{"formula": "2×1-reconstructed Ge(100) with both atoms of each dimer terminated by one H apiece", "case": "reaction B2H6 → B2H5* + H* (with further changes of bonds), 1.28 nm² cell", "xc": "r2SCAN+rVV10", "remark": "other bonds change too", "length of the new B-Ge bond in the product [Å]": 2.07, "length of the new H-Ge bond in the product [Å]": 1.53}